Simulation summary

A (11-20)-oriented surface of trigonal Cs2SiH6 (P-3m1) (8.6 Å thin film) was studied in hybrid DFT (HSE06), where its valence band maximum below the vacuum level equals 4.40 eV.

Within r2SCAN+D3(BJ), a free-standing 2D crystal of monoclinic NaAlP2Se6 (C2) (3 ML) is found to have a valence band maximum below the vacuum level of 6.31 eV.

A (100)-oriented surface of tetragonal sodium gallium iodide Na3GaI4 (I4/mmm) (12.8 Å thin film) was studied in hybrid DFT (HSE06), where its valence band maximum below the vacuum level equals 5.38 eV.

A (101)-oriented surface of tetragonal K2SCl4Br2 (I4/m) (22.7 Å thin film) was studied in DFT (r2SCAN), where its valence band maximum below the vacuum level equals 6.45 eV.

A (10-10)-oriented surface of trigonal rubidium sodium iridium bromide Rb2NaIrBr6 (P-3m1) (6.4 Å thin film) was studied in DFT (PBEsol), where its valence band maximum below the vacuum level equals 4.79 eV.

Within hybrid DFT (HSE06), a (100)-oriented surface of tetragonal cesium lithium chloride CsLiCl2 (P4/nmm) (12.1 Å thin film) is found to have a valence band maximum below the vacuum level of 7.09 eV.

Within HSEsol, a (110) slab of barium palladium sulfide BaPdS2 (ca. 11 Å thick, outermost barium exchanged for lead) is found to have a valence band maximum below the vacuum level of 5.53 eV.

Within DFT (r2SCAN), the (111) surface of vacancy-ordered double perovskite Cs2TeBr6 (Fm-3m) (6.3 Å film) is found to have a valence band maximum below the vacuum level of 6.15 eV.

A free-standing 2D crystal of orthorhombic bismuth telluride Bi2Te3 (Pnma) (1-layer) was studied in rVV10, where its valence band maximum below the vacuum level equals 5.38 eV. Experiment gives Bi2Te3 (R-3m) an ionisation energy of 5.3 eV (photoemission threshold).

Within r2SCAN+D3(BJ)-ATM, a (101)-oriented surface of α-NaAlH4 (13.5 Å thin film) is found to have a valence band maximum below the vacuum level of 5.90 eV.

Within hybrid DFT (HSE06), a (10-10)-oriented surface of hexagonal cadmium oxide CdO (P6_3/m) (4.9 Å thin film) is found to have a valence band maximum below the vacuum level of 4.82 eV.

Within DFT (r2SCAN), a (001)-oriented surface of orthorhombic lutetium vanadium oxide LuVO3 (Pnma) (5.1 Å thin film) is found to have a valence band maximum below the vacuum level of 3.88 eV.